Computed values

[PBEsol] rhombohedral InScO3 [R32, no. 155], neutral indium vacancy defect, calculated in a cell of 40 atoms: net spin magnetisation per cell = 2.998 Bohr magnetons, maximum local spin moment = 0.401 Bohr magnetons
[r²SCAN] zinc-blende Si0.5Ge0.5, neutral silicon vacancy defect, calculated in a cell of 54 atoms (remark: doubtful): net spin magnetisation per cell = 0.221 Bohr magnetons, maximum local spin moment = 0.015 Bohr magnetons
[LDA] Al7P3As4 [C2], Ge substituting for Al (site 2 of 4), 1 in 14 (remark: doubtful): net spin magnetisation per cell = 0.000 Bohr magnetons, maximum local spin moment = 0.000 Bohr magnetons
[PBE] InAlAsP [P3m1], Si substituting for As, 1 in 9 (remark: doubtful): net spin magnetisation per cell = 0.132 Bohr magnetons, maximum local spin moment = 0.010 Bohr magnetons